crystal, space group, method, remark, formation enthalpy [eV per atom]
Y₃N₂, #164, HSE06 hybrid DFT, -, -1.46
Cd₃ZnSTe₃, #156, DFT-LDA, -, -0.37
Al₃Ta₂Hf₂, #191, SCAN, -, -0.23
Ir₂VNb, #123, HSE06 hybrid DFT, doubtful: it includes the strain energy of another functional's geometry, -0.64
Al₅InP₄As₂, #156, PBEsol+D3(BJ), doubtful: it includes the strain energy of another functional's geometry, -0.38
InAgPdBa, #160, r2SCAN-L, -, -0.48
AlCo₃Zr₂, #166, MS-B86bl, -, -0.42
Zn₂CdBeTe₄, #8, DFT-LDA, doubtful: it includes the strain energy of another functional's geometry, -0.33
Nb₃TaTi₂, #65, HSE06 hybrid DFT, -, 0.10
KSbO₂, #15, r2SCAN meta-GGA, -, -1.71
AlFe₆Ge, #123, HSE06 hybrid DFT, doubtful: it relaxed to a cell whose proportions differ from the given one's by over 8%, -0.14
Ni₂PdIrGe₂, #99, HSE06 hybrid DFT, -, -0.43